compound & space group & system & method & remark & result & observed \\
\hline
Pd$_{2}$Se$_{2}$TeS & P2$_{1}$ & - & revTPSS & doubtful: the cell and its end members may not have kept one structure & alloy formation enthalpy from the Pca21 parent compounds PdSeS and PdSeTe 37.21 meV/atom & - \\
bcc elemental iron & - & - & PBE & - & magnetic moment 2.20 μB/atom & saturation moment per atom 2.22 μB (from saturation magnetisation) \\
LiMn2InTe4 & I-42m & neutral In-on-Mn antisite, 32-atom cell, from the pure elements & optB88-vdW & doubtful: it includes the strain energy of another functional's geometry & defect formation energy -0.04 eV & - \\
SnTiSrBaO$_{6}$ & F$\bar{4}$3m & - & PBEsol+U & doubtful & m$_{h}$* (harmonic average over directions) 1.083 m0 & - \\
tetragonal zirconium(IV) oxide & - & (100) face, thickness t = 5.4 Å & PBE & - & ionization potential (IP) 4.69 eV & - \\
alpha-germanium(II) telluride & - & (11$\bar{2}$0) face, thickness t = 4.2 Å & LDA & - & theoretical minimum direct energy gap 0.653 eV & - \\
intermetallic RuCu & R$\bar{3}$m & - & PBEsol & - & electronic DOS in a window of about ±0.4 eV centered on the Fermi energy 1.076 states/eV per atom & - \\
NaBiF4(11-20) slab & R-3m, #166 & 8.0 Å thick layer & HSE06@PBE & - & theoretical electronic band gap 5.82 eV & - \\
SiO2 & C2 & Al substituting for Si (site 2 of 3), 1 in 8 & MACE-MPA-0 (machine-learned potential) & - & ΔE$_{sub}$ 1.49 eV & - \\
titanium molybdenum silicide TiMoSi$_{2}$ & Pmn2$_{1}$ & (100) face, thickness t = 7.9 Å & SevenNet-l3i5 (machine-learned potential) & - & surface energy per unit area 1.58 J m-2 & - \\
K3BaSe2Cl & P4/mmm & Te substituting for Cl, 1 in 4 & PBEsol+D3 & - & theoretical largest spacing between adjacent energy levels near the Fermi level 1.403 eV; theoretical highest occupied to lowest unoccupied eigenvalue gap 0.000 eV & - \\
tetragonal HfSnTe4 & I-4, #82 & V_Sn (q = 0), biaxial ε∥ = -1.2% on (001), 30 atoms/cell & PBE & - & theoretical largest spacing between adjacent energy levels near the Fermi level 0.302 eV; theoretical highest occupied to lowest unoccupied eigenvalue gap 0.302 eV & - \\
GeHfO$_{3}$ & - & free-standing 2D crystal & MS2 & - & E$_{vac}$ − E$_{CBM}$ 3.01 eV & - \\
rock-salt europium sulphide & - & S-site Sb (Sb$_{\mathrm{S}}$), dopant: Sb, 6.25% & PBEsol & - & electronic DOS in a window of about ±0.4 eV centered on the Fermi energy 0.872 states/eV per atom; spin polarization around the Fermi energy 84.89 %; net spin magnetic moment per cell 110.5 Bohr magnetons; largest on-site spin moment 6.744 Bohr magnetons & - \\
Cd2SSe & R-3m & (11-20) surface, 7.8 Å film & PBEsol & doubtful: the gap is so narrow that the bands may be crossed or inverted & theoretical minimum direct energy gap 0.114 eV & - \\
MoSi$_{3}$C$_{4}$ & P3m1 & - & PBEsol & doubtful: the average over energy may be far from the value at the Fermi level itself, and can even change the other way & electronic DOS in a window of about ±0.4 eV centered on the Fermi energy 0.234 states/eV per atom & - \\
ordered AlP$_{0.8}$As$_{0.2}$ & R3m & - & HSE06 & - & theoretical electronic band gap 2.02 eV & - \\
intermetallic Ti$_{2}$MnOs & Fm$\bar{3}$m & - & PBEsol & doubtful & spin polarization around the Fermi energy -38.86 %; largest on-site spin moment 0.823 Bohr magnetons & - \\
Ta$_{6}$C$_{2}$N & P312 & - & PBEsol & - & electronic DOS in a window of about ±0.4 eV centered on the Fermi energy 0.337 states/eV per atom & - \\
HfSnO4 & Cmmm & (100) surface, 6.8 Å film & HSE06@PBE & - & theoretical minimum direct energy gap 3.497 eV & - \\
Se2S7 & P1 & As substituting for Se (site 2 of 2), 25% As & HSE06@PBE & - & theoretical highest occupied to lowest unoccupied eigenvalue gap 0.973 eV; net spin magnetic moment per cell 1 Bohr magnetons; largest on-site spin moment 0.239 Bohr magnetons & - \\
Sc2InGaN4 & Pmm2 & - & PBEsol & - & V/N 11.2 Å³/atom & - \\
C15 HfV2 & Fd-3m & neutral V-on-Hf antisite, 24-atom cell & PBEsol & - & electronic DOS in a window of about ±0.4 eV centered on the Fermi energy 1.881 states/eV per atom & - \\
NaMnO$_{2}$ (sodium manganese(III) oxide) & P$\bar{1}$ & neutral Na vacancy (V$_{\mathrm{Na}}$), 24-atom host supercell & PBEsol & - & mean radial displacement of the defect's first coordination shell (positive outward) 0.165 Å; maximum host-atom displacement 0.429 Å & - \\